Compound	Symmetry	Functional	Volume [A^3/atom]
tetragonal Cu1 Hf4 Zn1	P4/mmm	DFT (r2SCAN)	19.0